Calculations on a N interstitial defect (N_i) in beta-Ga2O3 (charge +1, spin 1, about Cs symmetry, nucleus: Ga with 4 O at 1.83 to 1.86 Å, 3.08 Å from the atom with the most spin) with HSE06 (remark: the isotropic part lacks core polarization) yield a principal value of A(⁶⁹Ga) closest to zero of -3.83 MHz, a middle principal value of A(⁶⁹Ga) by magnitude of -4.66 MHz and a ⁶⁹Ga A-tensor eigenvalue of largest magnitude of -5.06 MHz.

With HSE06, we obtain for Co on Ga's site in wurtzite GaN (P63mc) (charge 0, spin 2, about Cs symmetry, nucleus: Ga with 4 N at 1.94 to 1.96 Å, 3.16 Å from the atom with the most spin) (remark: the isotropic part lacks core polarization) a principal value of A(⁶⁹Ga) closest to zero of 3.83 MHz, a middle principal value of A(⁶⁹Ga) by magnitude of 4.71 MHz and a ⁶⁹Ga A-tensor eigenvalue of largest magnitude of 8.46 MHz.

Calculations on a Ga-site vacancy (V_Ga) in ZB GaAs (charge 0, spin 3/2, about C3v symmetry, nucleus: Ga with 4 As at 2.45 to 2.47 Å, 2.46 Å from the atom with the most spin, mean of 3 alike) with HSE06 (remark: the isotropic part lacks core polarization) yield a principal value of A(⁶⁹Ga) closest to zero of -9.34 MHz, a middle principal value of A(⁶⁹Ga) by magnitude of -15.2 MHz and a ⁶⁹Ga A-tensor eigenvalue of largest magnitude of -16.3 MHz.

Calculations on Li on Zn's site next to N on O's site in InGaZnO4 (P2/m) (Ga and Zn ordered in rows, charge +1, spin 1/2, on the O site with 2 Ga and 2 Zn at a mean 2.03 Å, about C1 symmetry, nucleus: Ga with 4 O at 1.87 to 2.06 Å and 1 N at 2.10 Å, 2.1 Å from the atom with the most spin) with HSE06 (remark: this charge is never the stable one; the isotropic part lacks core polarization) yield a principal value of A(⁶⁹Ga) closest to zero of -3.15 MHz, a middle principal value of A(⁶⁹Ga) by magnitude of -4.62 MHz and a ⁶⁹Ga A-tensor eigenvalue of largest magnitude of 19.8 MHz.

With HSE06, we obtain for a gallium–phosphorus divacancy (V_Ga–V_P) in cubic GaP (charge -1, spin 1/2, about Cs symmetry, nucleus: Ga with 4 P at 2.36 to 2.38 Å, 3.71 Å from the atom with the most spin, mean of 2 alike) (remark: this charge is never the stable one; the isotropic part lacks core polarization) a principal value of A(⁶⁹Ga) closest to zero of 27.2 MHz, a middle principal value of A(⁶⁹Ga) by magnitude of 27.7 MHz and a ⁶⁹Ga A-tensor eigenvalue of largest magnitude of 33.7 MHz.